DFT results

Task: estimate the LDA result for 6R-TaSe2.
Answer: N(E) within ~0.4 eV of E_F 0.567 states/eV per atom

Q: What does PBEsol give for an Al atom occupying a Pt lattice site (AlPt) in tetragonal PtRu [P4/nmm, no. 129] (1 in 16)?
A: The N(E) within ~0.4 eV of E_F is 0.889 states/eV per atom.

Q: What does LDA give for a neutral missing Pd atom (VPd) in tetragonal Ag4Pd2Ca [I4/mmm, no. 139] (28-atom cell)?
A: The N(E) within ~0.4 eV of E_F is 0.339 states/eV per atom.

Q: What does r2SCAN give for an As atom occupying a Ge lattice site (AsGe) (next to 2 Ge, 3 Si, 3 Ti and 2 Zr) in monoclinic Ti3ZrGe3Si5 [P2, no. 3] (1 in 9)?
A: The N(E) within ~0.4 eV of E_F is 0.331 states/eV per atom.

Q: What does LDA give for tetragonal AlNi2O4 [I41/amd, no. 141]?
A: The N(E) within ~0.4 eV of E_F is 0.580 states/eV per atom, the electron spin polarization in an energy window around E_F is 70.61 % and the maximum local spin moment is 1.124 Bohr magnetons.

Task: estimate the PBEsol result for a Mn atom occupying a Ru lattice site (MnRu) in tetragonal Sn4ZnRu [I4/mcm, no. 140] (1 in 4) (remark: doubtful: the k-mesh, or the interpolation on it, may be too coarse).
Answer: N(E) within ~0.4 eV of E_F 0.220 states/eV per atom

Q: What does r2SCAN give for a Co atom occupying a Ni lattice site (CoNi) (15-fold site) in orthorhombic Ni5B3 [Fmmm, no. 69] (1 in 20)?
A: The N(E) within ~0.4 eV of E_F is 0.479 states/eV per atom.

Task: estimate the SG4 result for a neutral missing O atom (VO) in cubic TiZr3O [Pm-3m, no. 221] (35-atom cell).
Answer: N(E) within ~0.4 eV of E_F 1.009 states/eV per atom